Calculated properties

PET-OMAD-S (machine-learned potential) gives α-Mg3Bi2 [P-3m1] an average volume per atom of 28 Å^3/atom.

optB88-vdW predicts that VSnSe2S2 [P3m1] (-1.5% axial strain in the [1-100] direction) has a density of states within about 0.2 eV of the Fermi energy of 0.370 states/eV per atom, a spin polarization around the Fermi energy of 74.50 % and a maximum site-projected spin moment of 1.174 μ_B.

PBEsol gives LaHfNO2 [Pmma] (at 12 GPa) an effective mass of electrons of 0.48 m0.

r2SCAN gives a 2D sheet of NbMoS4 (+2% in-plane uniaxial strain perpendicular to the shortest lattice vector) a WF of 6.2 eV.

PBE predicts that MnCu2As [I41/amd] has a maximum site-projected spin moment of 3.380 μ_B.

PBEsol gives Sr2BiTaO6 [P4/mmm] an E_form of -2.3 eV atom⁻¹.

rigid-ion Morse (force field) gives TiSiO4 [Fmmm] (remark: without LO-TO splitting) an ω_max(Γ) of 1025 cm-1.

PBEsol gives Li4CaMgSi2 [R3m] (+1% biaxial strain in the (0001) plane) a lattice constant a of 4.534 Å, a unit-cell edge length c of 24.24 Å, a density of 1.712 g/cm³, a mean nearest-neighbour distance of 2.697 Å, a min. Ca–1NN distance of 2.842 Å and a longest Ca bond length in the first coordination shell of 3.325 Å.